amorphous Si3N4 with 4.3 NH2 and 4.3 NH per nm², tetrakis(dimethylamido)hafnium adsorbed on a full inhibitor layer of hexafluoroacetylacetone (enol) (bound by Hhfac + NH2* → C5HO2F6* + NH3; 1.7 per nm²), less one molecule per cell,, 1.16 nm² cell, gas at 10 Pa | transition-state theory on rev-vdW-DF2//r2SCAN+rVV10 (remark: not checked against measurements; one patch of a glass that a learned potential made; the slab has a lower form; with estimated vibrations) | log10(equilibrium coverage) of the molecularly adsorbed species at 250 °C, as a fraction of sites and with reactions neglected: -7.4
bare W(110), tetrakis(dimethylamido)hafnium adsorbed on a full inhibitor layer of butanoic acid (bound by nPrCOOH → C4H7O* + O* + ½ H2; 4.0 per nm²), less one molecule per cell,, 1.48 nm² cell, gas at 10 Pa | transition-state theory on r2SCAN+rVV10 (remark: not checked against measurements; with estimated vibrations) | log10(equilibrium coverage) of the molecularly adsorbed species at 250 °C, as a fraction of sites and with reactions neglected: -4.2
amorphous SiO2 with 4.1 OH per nm², bis(cyclopentadienyl)cobalt adsorbed on a full inhibitor layer of acetic acid (bound by AcOH + OH* → C2H3O2* + H2O; 3.4 per nm²), less one molecule per cell,, 1.45 nm² cell, gas at 10 Pa | transition-state theory on r2SCAN+rVV10 (remark: not checked against measurements; one patch of a glass that a learned potential made; the slab has a lower form; with estimated vibrations) | log10(equilibrium coverage) of the molecularly adsorbed species at 250 °C, as a fraction of sites and with reactions neglected: -7.2
pristine Cu(111), RuO4 adsorbed, 0.88 nm² periodic slab, gas held at 10 Pa | transition-state theory on rev-vdW-DF2//r2SCAN+rVV10 (remark: this method missed its lab check on desorption) | log10(equilibrium coverage) of the molecularly adsorbed species at 250 °C, as a fraction of sites and with reactions neglected: 0.0
amorphous HfO2 with 6.7 OH per nm², tetrakis(dimethylamido)hafnium adsorbed on a full inhibitor layer of butylphosphonic acid (bound by BuPO3H2 + OH* → PC4H10O3* + H2O; 3.3 per nm²), 1.19 nm² cell, gas at 10 Pa | transition-state theory on rev-vdW-DF2//r2SCAN+rVV10 (remark: not checked against measurements; one patch of a glass that a learned potential made; with estimated vibrations) | log10(equilibrium coverage) of the molecularly adsorbed species at 250 °C, as a fraction of sites and with reactions neglected: -9.4
clean TiN (100) facet, tetrakis(dimethylamido)hafnium adsorbed on a full inhibitor layer of 3-hexyne (bound by hexyne → C6H9* + ½ H2; 2.8 per nm²), 1.78 nm² periodic slab, gas held at 10 Pa | transition-state theory on r2SCAN+rVV10 (remark: not checked against measurements; its electronic state is in doubt; with estimated vibrations) | log10(equilibrium coverage) of the molecularly adsorbed species at 250 °C, as a fraction of sites and with reactions neglected: -9.1
pristine Mo(110), Mo(C6H6)2 adsorbed on a full inhibitor layer of bis(dimethylamino)dimethylsilane (bound by SiMe2(NMe2)2 → SiC6H17N2* + ½ H2; 2.0 per nm²), 1.54 nm² periodic slab, gas held at 10 Pa | transition-state theory on rev-vdW-DF2//r2SCAN+rVV10 (remark: not checked against measurements; a structure isn't fully relaxed; with estimated vibrations) | log10(equilibrium coverage) of the molecularly adsorbed species at 250 °C, as a fraction of sites and with reactions neglected: -7.8
bare Ru(0001), HfI4 adsorbed on a full inhibitor layer of trimethoxy(propyl)silane (bound by Si(nPr)(OMe)3 → SiC6H15O3* + ½ H2; 1.9 per nm²), 1.57 nm² cell, gas at 10 Pa | transition-state theory on r2SCAN+rVV10 (remark: not checked against measurements; with estimated vibrations) | log10(equilibrium coverage) of the molecularly adsorbed species at 250 °C, as a fraction of sites and with reactions neglected: -8.4
amorphous Al2O3 with 7.2 OH/nm², MoCl5 adsorbed on a full inhibitor layer of butylsilane (bound by SiH3(nBu) + H* → SiC4H11* + H2; 2.7 per nm²), less one molecule per cell,, 1.11 nm² periodic slab, gas held at 10 Pa | transition-state theory on r2SCAN+rVV10 (remark: not checked against measurements; one patch of a glass that a learned potential made; the slab has a lower form; with estimated vibrations) | log10(equilibrium coverage) of the molecularly adsorbed species at 400 °C, as a fraction of sites and with reactions neglected: -5.0